Computed values

Q: What does PET-OMAD-S (machine-learned potential) give for Zn3SSe2 [P3m1]?
A: The formation energy is -0.71 eV/atom.

Q: What does vdW-DF-C09 give for V<sub>4</sub>CoNi<sub>3</sub>Si<sub>4</sub> (vanadium cobalt nickel silicide) [Pmm2, orthorhombic] (remark: doubtful: it includes the strain energy of another functional's geometry)?
A: The formation energy is -0.23 eV/atom.

Q: What does HSE06 give for SnGeS<sub>3</sub> [P-31m, trigonal] (remark: doubtful: it includes the strain energy of another functional's geometry)?
A: The formation energy is -0.24 eV/atom.

Q: What does r2SCAN give for A15 V3Ir [Pm-3n]?
A: The formation energy is -0.57 eV/atom.

Q: What does r2SCAN give for intermetallic HfZrPd<sub>6</sub> [P4/mmm, tetragonal]?
A: The formation energy is -0.85 eV/atom.

Q: What does MACE-MPA-0 (machine-learned potential) give for intermetallic Co<sub>2</sub>AlIn [P-3m1, trigonal]?
A: The formation energy is -0.17 eV/atom.

Task: estimate the r2SCAN result for BiSb3Te6 [C2/c] (remark: doubtful: it includes the strain energy of another functional's geometry).
Answer: formation energy 0.02 eV/atom

Task: estimate the SevenNet-0 (machine-learned potential) result for PdNi6Ag3Sn2 [P-3m1].
Answer: formation energy 0.02 eV/atom

Task: estimate the LDA result for NaInSnTe<sub>4</sub> (sodium indium tin telluride) [I-4, tetragonal] (remark: doubtful: it includes the strain energy of another functional's geometry).
Answer: formation energy -0.30 eV/atom

Q: What does PBEsol give for MgTi3Co4 [R-3m]?
A: The formation energy is -0.34 eV/atom.

Q: What does SevenNet-0 (machine-learned potential) give for intermetallic MoRu<sub>8</sub> [I4/mmm, tetragonal]?
A: The formation energy is -0.04 eV/atom.

Task: estimate the LDA result for SrSb<sub>4</sub>O<sub>6</sub>Br<sub>2</sub> [I4/mmm, tetragonal] (remark: doubtful: it includes the strain energy of another functional's geometry).
Answer: formation energy -1.69 eV/atom